[PBEsol] Mg2Zn3SSe4 (R3m), neutral S vacancy, 40-atom cell, from the pure elements: defect formation enthalpy ΔHf = 3.57 eV
[rVV10] WMo3Se6Te2 (P-6m2), phosphorus-on-tellurium substitution, 1 of 6 replaced (remark: doubtful: the moment doesn't fit the electron count, so bands are partly filled on this k-mesh): calculated widest gap in the density of states around EF = 0.355 eV, calculated energy separation between the highest filled and lowest empty states = 0.000 eV
[LDA] TiSi2C3 (P3m1), zirconium-on-titanium substitution, 1 of 9 replaced (remark: doubtful: it includes the strain energy of another functional's geometry): substitution energy E_sub = 0.49 eV
[PBEsol] Ta2TiSiC4 (P3m1), W substituting for Ta (site 1 of 2), 1 in 8: DOS within ~0.4 eV of EF = 0.424 states/eV per atom
[r2SCAN] Zr15TaHg16 (I4/mmm): DOS within ~0.4 eV of EF = 0.874 states/eV per atom
[HSEsol] CsYbS2 (P6_3/mmc), selenium-on-sulfur substitution, 1 of 16 replaced: DOS within ~0.4 eV of EF = 0.632 states/eV per atom
[HSE06] SrScSb (P4/nmm), neutral scandium on the antimony site, 24-site supercell, all Δμ = 0 relative to the elemental phases (remark: doubtful: it includes the strain energy of another functional's geometry): defect formation enthalpy ΔHf = 4.72 eV
[HSE06] MnFeAu4Ag12 (P-1) (remark: doubtful: it includes the strain energy of another functional's geometry): formation energy = -0.02 eV/atom
[HSE06] Ba2HfFeO6 (Fm-3m), neutral Hf-on-Ba antisite, 30-atom cell: DOS within ~0.4 eV of EF = 0.028 states/eV per atom, electron spin polarization in an energy window around EF = 99.18 %, total spin magnetic moment of the cell = 14 Bohr magnetons, highest spin moment of any atom = 4.169 Bohr magnetons
[r2SCAN] Ga5Al3AsSb7 (Pmm2), neutral gallium on the aluminum site (site 2 of 3), 32-site supercell, all Δμ = 0 relative to the elemental phases: defect formation enthalpy ΔHf = 0.07 eV
[r2SCAN] Ag2Cu3 (P4/nmm): a = 2.897 Å, lattice parameter c = 16.45 Å
[LDA] Na2ZnGeO4 (Pc), neutral O interstitial, 32-atom cell, from the pure elements (remark: doubtful: it includes the strain energy of another functional's geometry): defect formation enthalpy ΔHf = 0.97 eV
[r2SCAN+SOC] LaIrRhSnP (P4/nmm): DOS within ~0.2 eV of EF = 0.357 states/eV per atom
[PBEsol] ZnGa4As4S (R3m), (11-20)-oriented surface, 7.9 Å thick: γ_surf = 0.63 J/m^2
[rVV10] HfTaS3Se (Pm), two-dimensional (2D) nanosheet, 3-layer stack: cleavage energy Ecl = 0.46 J/m^2
[r2SCAN] BaCuZn2 (R-3m), (11-20)-oriented surface, 6.4 Å thick: WF = 2.78 eV